Computed values

When an O atom (bonded to 2 In, 1 Ga and 1 Zn; 3.74 Å from the defect) at an O vacancy (charge +2; the missing O was bonded to 2 In, 1 Ga and 1 Zn; nearest metals In at 2.3 Å, Zn at 2.4 Å, In at 2.4 Å, Ga at 2.7 Å and Zn at 3.2 Å) in amorphous InGaZnO4 generated with a cooling rate of 3 K/ps is calculated with r2SCAN (remark: such values missed their lab check; a learned potential made the glass), the ¹⁷O C_Q is 4.03 MHz and the electric field gradient asymmetry parameter is 0.32.